Compound & Case & Theory & Substitutional energy [eV] \\
\hline
B20 AlPt & Cu incorporated on the Al sublattice, 1/16 substitution & GGA-PBEsol & 2.06 \\